{"formula": "amorphous 2:3:1 indium-gallium-zinc oxide", "case": "O atom (bonded to 1 In and 2 Ga; 2.98 Å from the defect) at an O vacancy holding one H (charge +1; as H on metal; the missing O was bonded to 1 In and 2 Ga; nearest metals Ga at 1.7 Å, In at 2.0 Å, Ga at 2.8 Å, Ga at 2.9 Å and Ga at 3.3 Å)", "xc": "DFT-r2SCAN", "remark": "not checked against measurements; a learned potential made the glass; without the cell's charged background, about 0.2 eV higher per unit of positive charge; with the core hole its sign may differ", "initial-state O 1s binding-energy shift (relative to its element's mean in the defect-free film) [eV]": -0.12, "initial-state O 1s binding-energy shift (relative to the same atom without the defect) [eV]": -0.18}
{"formula": "gaseous diethyl sulfide (Et2S)", "case": "C atom (bonded to 3 H and C; one of 2 alike), free gas-phase molecule", "xc": "HSE06 ΔSCF on r²SCAN+rVV10 geometries", "core-level C 1s binding energy (from the vacuum level, calibrated to one measured line) [eV]": 290.69, "core-level C 1s binding-energy shift (relative to C bonded to 4 H in gaseous CH4) [eV]": -0.15}
{"formula": "sapphire (alumina)", "case": "interstitial H adjacent to N incorporated on the O sublattice, charge -1, spin 1/2, about C1 symmetry, nucleus: O with 4 Al at 1.87 to 1.99 Å and 1 H at 2.04 Å, 2.04 Å from the atom with the most spin", "xc": "PBEsol on HSE06 geometries", "remark": "this charge is never the stable one", "isotropic ¹⁷O hyperfine coupling a [MHz]": -37.6, "axial ¹⁷O hyperfine coupling b (A∥ = a + 2b) [MHz]": -9.43, "quadrupole coupling eQVzz/h of ¹⁷O [MHz]": 2.07, "net spin on the atom (in its Voronoi cell) [electrons]": 0.055}
{"formula": "w-aluminum nitride", "case": "Mn incorporated on the Al sublattice", "xc": "DD-RSH-CAM", "distance from the Mn atom to its nearest neighbour, N (charge +2) [Å]": 1.87, "displacement of the Mn atom from the lattice site (charge +2) [Å]": 0.02, "distance from the Mn atom to its nearest neighbour, N (charge +1) [Å]": 1.91, "displacement of the Mn atom from the lattice site (charge +1) [Å]": 0.05, "distance from the Mn atom to its nearest neighbour, N (charge 0) [Å]": 1.92, "displacement of the Mn atom from the lattice site (charge 0) [Å]": 0.01}
{"formula": "RuH2(PF3)3 adsorbed on Ru(0001) already carrying 5.7 CO adsorbates per square nanometre", "case": "cell cross-section 1.59 nm^2", "xc": "optB88-vdW//rev-vdW-DF2", "remark": "the same calculation in rev-vdW-DF2 missed its lab check on clean surfaces", "formation energy (against Ru(s), HF(g), PH3(g) and H2(g)) [eV]": -8.53}
{"formula": "O vacancy in a-InGaZnO4 (quench rate 3 K/ps)", "case": "168-atom supercell, sample 1", "xc": "HISS + transition-state theory with r²SCAN prefactors", "remark": "a learned potential made the glass; not checked against measurements; the highest saddle's energy is only estimated", "activation energy of the defect's diffusivity (charge +2, 100 to 400 °C) [eV]": 1.80, "log10 of the diffusivity's Arrhenius prefactor in cm²/s (charge +2, 100 to 400 °C)": 0.2}
{"formula": "bare TiN(100)", "case": "Hf atom (bonded to 4 Br, and to N of the surface) of intact adsorbed HfBr4, coverage 0.86 per nm²", "xc": "r²SCAN on r²SCAN+rVV10 geometries", "Bader charge of Hf (ground state) [e]": 2.03, "Bader charge of Hf (with the core hole, counting its charge) [e]": 1.69, "adsorbate's gain of Bader electrons with the core hole (which overstates the charge transfer)": 1.17}
{"formula": "gas-phase ligand-exchange reaction Ga(CH3)3 + AlH(CH3)2 → GaH(CH3)2 + Al(CH3)3", "xc": "CCSD(T)//ωB97X-D3(BJ)", "remark": "not checked against measurements", "reaction enthalpy at 298 K [kJ/mol]": -7.4}